crystal & space group & method & theoretical least direct gap [eV] \\
\hline
NaLi3Np2Se6 & C2/m & HSE06 & 1.60 \\